According to PBEsol, a 2-atom Ag cluster on monolayer MoS2 (lowest form found, unreacted with the surface) (remark: the same calculation in r2SCAN+rVV10 missed its lab check) has an average adatom–adatom binding energy per atom of the cluster, isolated-adatom reference (positive = attractive) of 0.53 eV, an E_(N−1) + E_1 − E_N (adsorbed clusters and isolated adatom) of 1.07 eV, an energy per atom above the bulk-metal reference of 1.73 eV and an energy released per atom on forming the adsorbed cluster from free gas-phase atoms (positive if exothermic) of 1.36 eV.
At the r2SCAN+rVV10 level, a 5-atom Ta cluster on bare Si(100), with buckled dimers (p(2×2)) (lowest form found, unreacted with the surface) (remark: this method missed its lab check; may include a change of the surface itself; an atom lies within the surface; a larger cell may hold a lower, longer shape; rests on an intact structure that is metastable against reacting with the surface) shows an average adatom–adatom binding energy per atom of the cluster, isolated-adatom reference (positive = attractive) of 0.30 eV and an E_(N−1) + E_1 − E_N (adsorbed clusters and isolated adatom) of -0.16 eV.
According to RPBE, Mn_3 cluster adsorbed on Ru(0001) (most stable structure located, not reacted with the substrate) (remark: the same calculation in r2SCAN+rVV10 missed its lab check) has an average adatom–adatom binding energy per atom of the cluster, isolated-adatom reference (positive = attractive) of 0.10 eV, an E_(N−1) + E_1 − E_N (adsorbed clusters and isolated adatom) of 0.25 eV and an energy released per atom on forming the adsorbed cluster from free gas-phase atoms (positive if exothermic) of 3.16 eV.
At the PBEsol level, a 2-atom Cu cluster on bare ZrN(100) (lowest form found, unreacted with the surface) (remark: the same calculation in r2SCAN+rVV10 missed its lab check) shows an average adatom–adatom binding energy per atom of the cluster, isolated-adatom reference (positive = attractive) of 0.46 eV, an E_(N−1) + E_1 − E_N (adsorbed clusters and isolated adatom) of 0.93 eV, an energy per atom above the bulk-metal reference of 1.26 eV and an energy released per atom on forming the adsorbed cluster from free gas-phase atoms (positive if exothermic) of 2.82 eV.
At the PBEsol level, Cu_4 cluster adsorbed on Ti(0001) (most stable structure located, not reacted with the substrate) (remark: the same calculation in r2SCAN+rVV10 missed its lab check; the program warned about an electronic state; the slab's magnetism may be an artefact) shows an average adatom–adatom binding energy per atom of the cluster, isolated-adatom reference (positive = attractive) of 0.20 eV, an E_(N−1) + E_1 − E_N (adsorbed clusters and isolated adatom) of 0.33 eV, an energy per atom above the bulk-metal reference of -0.01 eV, an energy released per atom on forming the adsorbed cluster from free gas-phase atoms (positive if exothermic) of 4.09 eV and a fragmentation energy, N → 2 + 2 atoms, both fragments adsorbed of 0.34 eV.
According to r2SCAN+rVV10, Ag_3 cluster adsorbed on Mo(110) (most stable structure located, not reacted with the substrate) (remark: this method missed its lab check) has an average adatom–adatom binding energy per atom of the cluster, isolated-adatom reference (positive = attractive) of 0.11 eV, an E_(N−1) + E_1 − E_N (adsorbed clusters and isolated adatom) of 0.21 eV, an energy per atom above the bulk-metal reference of -0.01 eV and an energy released per atom on forming the adsorbed cluster from free gas-phase atoms (positive if exothermic) of 3.18 eV.
At the r2SCAN+rVV10 level, a 5-atom Ru cluster on TiN(111) terminated by a complete NH layer at the positions of the next N layer (most stable structure located, not reacted with the substrate) (remark: this method missed its lab check; a much lower form may have been missed; rests on an intact structure that is metastable against reacting with the surface; an idealized termination) shows an average adatom–adatom binding energy per atom of the cluster, isolated-adatom reference (positive = attractive) of 0.78 eV, an E_(N−1) + E_1 − E_N (adsorbed clusters and isolated adatom) of 1.43 eV, an energy per atom above the bulk-metal reference of 2.96 eV, an energy released per atom on forming the adsorbed cluster from free gas-phase atoms (positive if exothermic) of 3.71 eV and a fragmentation energy, N → 3 + 2 atoms, both fragments adsorbed of 3.41 eV.
According to RPBE, a 2-atom Ta cluster on bare NiSi(010), in the setting Pnma, whose b is the shortest axis (lowest-energy configuration found, surface reaction allowed) (remark: the same calculation in r2SCAN+rVV10 missed its lab check; may include a change of the surface itself; it reacts with the surface, and a lower structure may well be missing; the thin slab distorts; the surface is metastable, as it has a lower form) has an average adatom–adatom binding energy per atom of the cluster, isolated-adatom reference (positive = attractive) of -0.02 eV, an energy per atom above the bulk-metal reference of 0.53 eV and an energy released per atom on forming the adsorbed cluster from free gas-phase atoms (positive if exothermic) of 6.95 eV.
At the HSE06+D3(BJ)//r2SCAN+rVV10 level, Cu_6 cluster on α-cristobalite SiO2(101) functionalized with Cl at 4.9 per nm² (most stable structure located, not reacted with the substrate) (remark: the same calculation in r2SCAN+rVV10 missed its lab check) shows an average adatom–adatom binding energy per atom of the cluster, isolated-adatom reference (positive = attractive) of 1.57 eV and an energy released per atom on forming the adsorbed cluster from free gas-phase atoms (positive if exothermic) of 1.85 eV.
According to r2SCAN+rVV10, a 3-atom Ni cluster on Cu(100) (lowest form found, unreacted with the surface) (remark: this method missed its lab check) has an average adatom–adatom binding energy per atom of the cluster, isolated-adatom reference (positive = attractive) of 0.42 eV, an E_(N−1) + E_1 − E_N (adsorbed clusters and isolated adatom) of 0.64 eV, an energy per atom above the bulk-metal reference of 1.00 eV and an energy released per atom on forming the adsorbed cluster from free gas-phase atoms (positive if exothermic) of 3.85 eV.
At the PBEsol level, a supported Bi_5 cluster on a graphene sheet (most stable structure located, not reacted with the substrate) (remark: the same calculation in r2SCAN+rVV10 missed its lab check) shows an average adatom–adatom binding energy per atom of the cluster, isolated-adatom reference (positive = attractive) of 2.24 eV, an E_(N−1) + E_1 − E_N (adsorbed clusters and isolated adatom) of 1.63 eV, an energy released per atom on forming the adsorbed cluster from free gas-phase atoms (positive if exothermic) of 2.28 eV and a fragmentation energy, N → 3 + 2 atoms, both fragments adsorbed of 2.55 eV.
At the RPBE level, Ir_3 cluster adsorbed on Ag(111) (most stable structure located, not reacted with the substrate) (remark: the same calculation in r2SCAN+rVV10 missed its lab check) shows an average adatom–adatom binding energy per atom of the cluster, isolated-adatom reference (positive = attractive) of 1.40 eV, an E_(N−1) + E_1 − E_N (adsorbed clusters and isolated adatom) of 2.17 eV, an energy per atom above the bulk-metal reference of 2.53 eV and an energy released per atom on forming the adsorbed cluster from free gas-phase atoms (positive if exothermic) of 4.00 eV.
At the rev-vdW-DF2 level, a 3-atom W nanocluster on the hydroxylated α-Al2O3(0001) surface carrying 15.3 bridging OH per nm² (most stable structure located, not reacted with the substrate) (remark: the same calculation in r2SCAN+rVV10 missed its lab check; rests on an intact structure that is metastable against reacting with the surface) shows an average adatom–adatom binding energy per atom of the cluster, isolated-adatom reference (positive = attractive) of 3.05 eV, an energy per atom above the bulk-metal reference of 4.42 eV and an energy released per atom on forming the adsorbed cluster from free gas-phase atoms (positive if exothermic) of 4.31 eV.
At the PBEsol level, Mn_6 cluster supported on a WS2 monolayer (most stable structure located, not reacted with the substrate) (remark: the same calculation in r2SCAN+rVV10 missed its lab check) shows an average adatom–adatom binding energy per atom of the cluster, isolated-adatom reference (positive = attractive) of 1.43 eV, an E_(N−1) + E_1 − E_N (adsorbed clusters and isolated adatom) of 2.17 eV, an energy released per atom on forming the adsorbed cluster from free gas-phase atoms (positive if exothermic) of 2.46 eV and a fragmentation energy, N → 3 + 3 atoms, both fragments adsorbed of 2.59 eV.
At the HSE06+D3(BJ)//r2SCAN+rVV10 level, a 2-atom Ru cluster on the bare MgO(100) surface (most stable structure located, not reacted with the substrate) (remark: the same calculation in r2SCAN+rVV10 missed its lab check) shows an average adatom–adatom binding energy per atom of the cluster, isolated-adatom reference (positive = attractive) of 1.06 eV, an E_(N−1) + E_1 − E_N (adsorbed clusters and isolated adatom) of 2.13 eV and an energy released per atom on forming the adsorbed cluster from free gas-phase atoms (positive if exothermic) of 2.36 eV.
According to RPBE, Ta_3 cluster on the clean distorted cubic TaN(100) surface (most stable structure located, not reacted with the substrate) (remark: the same calculation in r2SCAN+rVV10 missed its lab check; rests on an intact structure that is metastable against reacting with the surface; a soft, vacancy-free slab, unlike the real crystal) has an average adatom–adatom binding energy per atom of the cluster, isolated-adatom reference (positive = attractive) of 1.20 eV, an E_(N−1) + E_1 − E_N (adsorbed clusters and isolated adatom) of 1.78 eV, an energy per atom above the bulk-metal reference of 1.95 eV and an energy released per atom on forming the adsorbed cluster from free gas-phase atoms (positive if exothermic) of 5.52 eV.
According to RPBE, Ni_3 cluster adsorbed on Co(0001) (most stable structure located, not reacted with the substrate) (remark: the same calculation in r2SCAN+rVV10 missed its lab check) has an average adatom–adatom binding energy per atom of the cluster, isolated-adatom reference (positive = attractive) of 0.27 eV, an E_(N−1) + E_1 − E_N (adsorbed clusters and isolated adatom) of 0.54 eV, an energy per atom above the bulk-metal reference of 0.58 eV and an energy released per atom on forming the adsorbed cluster from free gas-phase atoms (positive if exothermic) of 3.55 eV.
According to RPBE, a 3-atom Sn cluster on clean beta-phase Mo2N(001) (most stable structure located, not reacted with the substrate) (remark: the same calculation in r2SCAN+rVV10 missed its lab check) has an average adatom–adatom binding energy per atom of the cluster, isolated-adatom reference (positive = attractive) of -0.12 eV, an E_(N−1) + E_1 − E_N (adsorbed clusters and isolated adatom) of 0.18 eV and an energy released per atom on forming the adsorbed cluster from free gas-phase atoms (positive if exothermic) of 3.40 eV.
At the rev-vdW-DF2 level, Rh_6 cluster supported on a MoSe2 monolayer (most stable structure located, not reacted with the substrate) (remark: the same calculation in r2SCAN+rVV10 missed its lab check) shows an average adatom–adatom binding energy per atom of the cluster, isolated-adatom reference (positive = attractive) of 1.02 eV, an E_(N−1) + E_1 − E_N (adsorbed clusters and isolated adatom) of 1.67 eV, an energy per atom above the bulk-metal reference of 2.09 eV and an energy released per atom on forming the adsorbed cluster from free gas-phase atoms (positive if exothermic) of 4.02 eV.
According to r2SCAN+rVV10, a 2-atom Au cluster on the bare TaC(100) surface (most stable structure located, not reacted with the substrate) (remark: this method missed its lab check) has an average adatom–adatom binding energy per atom of the cluster, isolated-adatom reference (positive = attractive) of 0.10 eV, an E_(N−1) + E_1 − E_N (adsorbed clusters and isolated adatom) of 0.21 eV, an energy per atom above the bulk-metal reference of 0.80 eV and an energy released per atom on forming the adsorbed cluster from free gas-phase atoms (positive if exothermic) of 3.02 eV.
According to RPBE, a 5-atom Au cluster on the bare TiC(100) surface (most stable structure located, not reacted with the substrate) (remark: the same calculation in r2SCAN+rVV10 missed its lab check) has an average adatom–adatom binding energy per atom of the cluster, isolated-adatom reference (positive = attractive) of 0.68 eV, an E_(N−1) + E_1 − E_N (adsorbed clusters and isolated adatom) of 1.21 eV, an energy per atom above the bulk-metal reference of 0.25 eV, an energy released per atom on forming the adsorbed cluster from free gas-phase atoms (positive if exothermic) of 2.20 eV and a fragmentation energy, N → 3 + 2 atoms, both fragments adsorbed of 0.63 eV.
At the PBEsol level, Sb_6 cluster adsorbed on Ta(110) (most stable structure located, not reacted with the substrate) (remark: the same calculation in r2SCAN+rVV10 missed its lab check) shows an average adatom–adatom binding energy per atom of the cluster, isolated-adatom reference (positive = attractive) of 0.01 eV, an E_(N−1) + E_1 − E_N (adsorbed clusters and isolated adatom) of -0.18 eV, an energy released per atom on forming the adsorbed cluster from free gas-phase atoms (positive if exothermic) of 4.82 eV, a fragmentation energy, N → 4 + 2 atoms, both fragments adsorbed of -0.09 eV and a fragmentation energy, N → 3 + 3 atoms, both fragments adsorbed of -0.13 eV.
According to r2SCAN+rVV10, a 4-atom Sn cluster on bare GaN(10-10) (lowest form found, unreacted with the surface) (remark: this method missed its lab check) has an average adatom–adatom binding energy per atom of the cluster, isolated-adatom reference (positive = attractive) of 0.73 eV, an E_(N−1) + E_1 − E_N (adsorbed clusters and isolated adatom) of 1.24 eV, an energy released per atom on forming the adsorbed cluster from free gas-phase atoms (positive if exothermic) of 3.57 eV and a fragmentation energy, N → 2 + 2 atoms, both fragments adsorbed of 1.55 eV.
According to HSE06+D3(BJ)//r2SCAN+rVV10, Mn 4-mer on monolayer hexagonal BN (most stable structure located, not reacted with the substrate) (remark: the same calculation in r2SCAN+rVV10 missed its lab check) has an average adatom–adatom binding energy per atom of the cluster, isolated-adatom reference (positive = attractive) of 0.55 eV, an energy released per atom on forming the adsorbed cluster from free gas-phase atoms (positive if exothermic) of 0.87 eV and a fragmentation energy, N → 2 + 2 atoms, both fragments adsorbed of 2.82 eV.